* c-BN, (Si_B + O_N) complex, charge +1, spin 1/2, about Cs symmetry, nucleus: B with 4 N at 1.55 to 1.57 Å, 2.39 Å from the atom with the most spin, mean of 2 alike: HSE06 (remark: this charge is never the stable one; in a test radical the isotropic part was over 25% off the all-electron value) smallest-magnitude ¹¹B A-tensor principal component 14.5 MHz, principal ¹¹B hyperfine coupling constant with the second-largest absolute value 15.3 MHz, ¹¹B hyperfine tensor eigenvalue of largest magnitude 20.6 MHz, core contribution to A_iso(¹¹B) -1.47 MHz